Calculated properties

With r2SCAN, we obtain for Ir [Fm-3m] (in uniaxial strain normal to (100), lateral lattice held) (remark: past the first instability in r2SCAN) an interatomic distance for the most elongated Ir–Ir neighbor pair under 12% tensile strain of 2.885 Å, an interatomic distance for the most elongated Ir–Ir neighbor pair under 15% tensile strain of 2.929 Å, an interatomic distance for the most elongated Ir–Ir neighbor pair under 18% tensile strain of 2.972 Å, an interatomic distance for the most elongated Ir–Ir neighbor pair under 21% tensile strain of 3.017 Å, an interatomic distance for the most elongated Ir–Ir neighbor pair under 24% tensile strain of 3.061 Å and an interatomic distance for the most elongated Ir–Ir neighbor pair under 27% tensile strain of 3.106 Å.